| compound | symmetry | case | theory | calculated band gap Eg [eV] |
|---|---|---|---|---|
| ordered Nb2Se0.25S0.75 | I4mm, #107 | - | HSE06+D3(BJ) | 0.0 |
| Y2Ni2Te | P-6m2 | (11-20) surface, 4.0 Å film | HSE06 hybrid DFT | 0.0 |